Crystal & Space group & Method & Result \\
\hline
Ba$_{2}$SiO$_{2}$S$_{2}$ & P2$_{1}$/m & r2SCAN & density 4.287 g/cm³; mean distance to the nearest neighbour 2.099 Å; lattice constant a 6.562 Å; lattice constant b 6.145 Å; lattice constant c 8.068 Å; β of the conventional cell 108.2 ° \\
BaSrCdP2 & Cmc21 & r2SCAN & density 4.614 g/cm³; mean distance to the nearest neighbour 2.853 Å; lattice constant a 4.432 Å; lattice constant b 17.26 Å; lattice constant c 7.517 Å; mean distance from the Cd site to its 4 nearest neighbours 2.719 Å \\